Simulation summary

Formula & Space group & Theory & net spin moment [μB per atom] \\
\hline
Ag2MnSnTe4 (silver manganese tin telluride) & I-42m & r2SCAN & 0.00 \\